{"compound": "Ca4ZnCuO6", "space_group": "C2/m", "method": "AM05", "maximum spin magnetic moment on a single atom [μ_B]": 0.451}
{"compound": "CaNi2LiZn2", "space_group": "P-3m1", "method": "r²SCAN", "mean density of states in a window of roughly ±0.2 eV centred on EF [states/eV per atom]": 0.459}